CoPt3Si4Sr2 (space group P-4m2) / AM05 / net magnetic moment: 0.1 μB/atom
ZrMnGe (space group P-62m), spins up-up-down / AM05 / net magnetic moment: 0.2 μB/atom